Sn2Cd3Se3Te2 [R-3m]; DFT (PBEsol); electronic density of states near the Fermi level (within about 0.2 eV) 0.248 states/eV per atom